First-principles data

When rubidium potassium zinc phosphide (RbK3ZnP2) [R3m, rhombohedral] is calculated with PET-MAD-S 1.6 (machine-learned potential), the bulk modulus B<sub>0</sub> is 18 GPa.
We ran r2SCAN+rVV10 on RbLiRhF<sub>6</sub> [#149] and found that its heat of formation is -2.42 eV atom⁻¹.
We ran GGA-PBEsol on a (100) film of Co3Pt2Ni4 (about 11 Å thick (on the ordered crystal's own axes), with Cu for the outermost Ni) and found that its work function Φ is 4.84 eV.
When Ga<sub>Sn</sub> (next to 2 Au, 3 Cu and 6 U) in U<sub>2</sub>CuAuSn<sub>2</sub> [#187] (with 8.33% gallium) is calculated with GGA-PBEsol, the unit cell dimension a is 4.891 Å, the cell parameter along the c axis is 5.787 Å, the mean distance between the dopant and its 11 nearest neighbours is 2.931 Å and the ΔV/V (per-atom volumes) is -0.836 %.